DFT results

ωB97M-V//ωB97X-D3(BJ) gives the breakup of the free negative ion InHFCl⁻ into InHCl and F⁻ fragments (remark: not checked against measurements) a dissociation energy (T = 0 K) of 3.08 eV.

PBEsol gives Mg on Al's site in Ru2Al3 [I4/mmm] (the 4e Al site) (remark: not checked against measurements) a defect formation energy relative to the lowest-energy Mg site at the Ru-rich limit where a native defect becomes spontaneous of 0.00 eV, a defect formation energy relative to the lowest-energy Mg site at the Al-rich limit where a native defect becomes spontaneous of 0.90 eV and a relative formation energy of Mg (most stable site = 0) at chemical potentials midway between the two limits of 0.00 eV.

DD-PBE0 gives amorphous In-Zn-O (In:Zn = 5:1) containing one interstitial N2 molecule (at a site beside a void where it rests at charge 0 as an N2 molecule, with N bonded to In at 2.63 Å, and N bonded to In at 2.62 Å, Fermi level at the conduction band minimum, against N2 gas) (remark: a learned potential made the glass; not checked against measurements; without dispersion; one site in one model) an E_f (q = 0) of 1.87 eV.

r²SCAN+rVV10 predicts that the etch step (*Si)3Si• + CH2F2(g) → (*Si)3SiF + CH2F(g) (the dangling bond taking F from CH2F2) on Si(111) with one F on each top Si atom (cell area 1.15 nm²) (remark: its electronic state is in doubt) has a change in zero-point energy from the adsorbed state to the transition state of -0.05 eV and a ΔZPE‡ (separated reactants → TS) of -0.02 eV.